Computed values

Crystal & Method & Average DOS within approximately ±0.2 eV of the Fermi level [states/eV per atom] & ΔE vs. 1T structure [meV atom⁻¹] \\
\hline
2H-TaTe$_2$ & rVV10 & 0.996 & -3.71 \\